First-principles data

[r²SCAN] Ba₂CuGe₂O₇ (P-42₁m): calculated band-gap energy = 1.4 eV
[r²SCAN] CuF₆Mn (Imma): net magnetization = 0.0 Bohr magnetons per atom
[r²SCAN+rVV10] KSi2O4Cl (R-3m): G = 14 GPa, elastic modulus = 37 GPa
[r²SCAN] Ba2BeH6 (P3m1): heat of formation = -0.5 eV per atom
[r²SCAN+D4] Br₃O₁₀P₅ (Cm): crystal density = 2.78 g/cm^3, energy relative to the most stable decomposition products = 73 meV per atom
[GGA-PBE] CuLuPt₂ (Fm-3m): net magnetization = 0.0 Bohr magnetons per atom
[PBEsol+DMFT at 600 K with a fixed double counting, paramagnetic] HfTiCr2Ge2 (P-62m), double counting: fixed, kelvin: 600: PM-state E_gap (DMFT) = 0.0 eV, DMFT mass enhancement = 3.1, Sommerfeld parameter γ per f.u. in dynamical mean-field theory (DMFT) = 92.2 mJ/(mol K²), long-time μ_loc (DMFT) = 1.8 Bohr magnetons, DMFT local moment μ_loc (instantaneous) = 2.69 Bohr magnetons
[r²SCAN] BiRuF6 (R-3): heat of formation = -2.2 eV per atom
[HSE] BrHfN (P4/nmm): calculated band-gap energy = 3.4 eV
[r²SCAN] CoLiS₂Tl (Cccm): crystal density = 5.38 g/cm^3, energy relative to the most stable decomposition products = 28 meV per atom, cohesive energy E_c = 3.62 eV per atom
[r²SCAN] HMnRh₂ (Pnma): crystal density = 9.85 g/cm^3, energy relative to the most stable decomposition products = -11 meV per atom, cohesive energy E_c = 4.35 eV per atom, electronic density of states at the Fermi level N(E_F) = 0.68 per eV per atom
[the learned potential PET-MAD (on structures that it relaxed and DFT didn't)] Li₁₀O₇Zn₂ (P-1), ion: Li, by: vacancy: MLIP energy barrier for lithium migration via the vacancy mechanism = 0.41 eV, 3D percolation barrier for lithium vacancy hopping, computed with a machine-learning force field (MLFF) = 0.48 eV
[r²SCAN+rVV10] CaS·2H2O (P4mm): calculated band-gap energy = 4.1 eV
[r²SCANh] Li₃N₃O (R3m): volume = 10 Å^3/atom
[r²SCAN+U] Co₃F₁₂Mn (P-1): largest atom-resolved magnetic moment = 3.23 Bohr magnetons, μ_0M_s = 0.00 T, energy by which FM order is favored over the best competing order = -112 meV per magnetic atom
[r²SCAN+U] Fe₁₅MoO₂₄ (P1): volume = 11 Å^3/atom